Computed values

Formula, System, Functional, Shortest bond length between an C atom of the adsorbate and an Ir atom of the surface [Å], Largest-magnitude change in Co-C bond length on adsorption (signed) [Å], Maximum adsorption-induced C–C bond length change [Å]
"CoCp2 adsorbed on Ir(111), with a quarter layer of O in fcc hollows (2×2)", "adsorbed as the whole molecule, 0.98 per square nanometre", r2SCAN+rVV10, 2.65, -0.095, 0.024